Calculated properties

Compound	System	Functional	Remark	Result
Si₂H₆* → SiH₃SiH₂* + H* on tetragonal WSi₂(112), Si-terminated, 9.6 CO nm⁻² precoverage	periodic surface cell of 1.24 square nanometres	rev-vdW-DF2	the layer has a lower arrangement that the search missed; the surface itself rearranges; counts from the reactant's rearranged layer; the search may have missed a lower arrangement of the layer; may include a further rebuilding of the surface; the layer is metastable	Si-H bond length in the transition state (breaking bond) 2.09 Å; TS imaginary mode frequency with a frozen slab (absolute value) 355 cm⁻¹; Bader charge on the adsorbate in the transition state (net) -0.19 e; ZPE correction to the forward barrier -0.05 eV
one Ni atom adsorbed on the Rh(111) slab with an applied equibiaxial tensile strain of 1.5%	-	transition-state theory on r2SCAN+rVV10 with PBEsol's prefactor	not checked against measurements; the slab's magnetism may be an artefact	site-to-site jump frequency per path along the easiest direction at 25 °C 8.4e+08 s⁻¹; site-to-site jump frequency per path along the easiest direction at 100 °C 4.3e+09 s⁻¹; site-to-site jump frequency per path along the easiest direction at 250 °C 2.7e+10 s⁻¹; site-to-site jump frequency per path along the easiest direction at 400 °C 7.6e+10 s⁻¹
MoF₆ on clean MgO(100)	non-dissociative adsorption, θ = 0.71 nm⁻²	r2SCAN+rVV10	a bond of the surface opens	total Bader charge summed over the adsorbate atoms, net of nuclear charge -0.66 e; change in vacuum level on adsorption 1.04 eV
beta-gallium(III) oxide	(In_Ga + Gaᵢ) complex, lowest-energy configuration for each charge state	DD-r2SCAN	not checked against measurements	(+3/+1) charge transition level above the VBM 4.41 eV; dε(+3/+1)/dP, referenced to the VBM 31 meV/GPa; pressure derivative of the (+3/+1) level depth below the conduction-band minimum 14 meV/GPa
magnesium interstitial in amorphous Zn₂SiO₄	q = +2, midgap Fermi level, mean over the most stable site in each supercell	DD-PBE0 on r2SCAN geometries	not checked against measurements; a learned potential made the glass	solution energy relative to a free Mg atom -6.30 eV
oxygen vacancy near the a-HfO₂/a-Al₂O₃ interface	4.1 Å from interface 1 in a-Al₂O₃, coordinated by 3 Al	TASK	one site in one model; a nearby site is lower; a lower state of another sort isn't counted; a lower structure may be missing; the same calculation in HSE06 missed its lab check	E_t − E_v (+2/0), a-HfO₂ 3.62 eV
the transition state of the gas-phase ligand exchange Si(OCH3)4 + SiH3N(CH3)2 → Si(N(CH3)2)(OCH3)3 + SiH3OCH3	singlet path, step 2 of 2	ωB97X-D3(BJ)	-	silicon–oxygen distance for the bond that the reaction cleaves 1.90 Å; Mayer bond order of the reaction's scissile Si–O bond 0.63; silicon–nitrogen distance for the bond that the reaction cleaves 1.93 Å; Mayer bond order of the reaction's scissile Si–N bond 0.69; Si–N distance (bond formed in the reaction) 1.86 Å; silicon-nitrogen bond order from Mayer analysis for the bond that the reaction forms 0.77
nitrogen vacancy near the interface of silicon (001) with Si₂N₂O	4.3 Å from interface 1 in a-Si₂N₂O, coordinated by 3 Si	DFT-HSE06	one site in one model; this method missed its lab check	1D configuration coordinate offset ΔQ, charge states +1/0 2.3 amu^½ Å
AlH(CH3) adsorbed on Al/Rh-terminated RhAl(110) precovered with 15.8 Rh per nm²	1.01 nm² cell	optB88-vdW//rev-vdW-DF2	the same calculation in rev-vdW-DF2 missed its lab check on clean surfaces; a bond is so stretched that an adsorbate may be little more than its pieces; a pose with a barely broken bond is lower; an adsorbed state may be short-lived	formation energy from bulk Al and gaseous CH₄ -1.98 eV; ΔΔE_ads vs. clean surface (positive = weaker binding) -0.58 eV
TiN(001)/monoclinic HfO₂(010)/TiN(001) capacitor	N atom (bonded to 5 Ti at 2.04 to 2.08 Å; 2.2 Å from the defect's centre; 4.2 Å into the electrode from the electrode's other outer plane) at a Ti vacancy (4.2 Å into the electrode from the electrode's outer plane) in a stack	PBEsol ΔSCF on r2SCAN geometries	atoms' shifts narrowly missed their lab check; one small model of the interface; the stack has a lower, rebuilt form	N 1s BE (vs. E_F, calibrated to one measured line) 396.77 eV; N 1s binding energy shift with respect to the average peak position within the electrode without the defect -0.49 eV; N 1s initial-state shift with respect to the average binding energy in the electrode interior of the defect-free stack -0.47 eV; N 1s final-state shift vs. the mean peak position in the electrode interior in the absence of the defect -0.02 eV
hydroxylated α-Al2O3(0001), with 5.1 terminal OH and 5.1 bridging OH per nm²	C atom (bonded to 3 H and C) of intact adsorbed EtOH, coverage 0.73 per nm²	PBEsol ΔSCF on r2SCAN+rVV10 geometries	a bond of the surface opens	binding energy E_b of the carbon 1s level with respect to the vacuum level of the surface without adsorbates (calibrated to one measured line) 291.23 eV
bare Pd(111)	ordered monolayer of the phosphonic acid C10H6F17O3P (R-PO(OH)2 → RPO3H* + ½ H2, R = 1H,1H,2H,2H-perfluorodecyl), 2.54 molecules per nm², 1 per cell	rev-vdW-DF2	not checked against measurements; r2SCAN+rVV10's magnetism here may be an artefact	Φ_bare 5.58 eV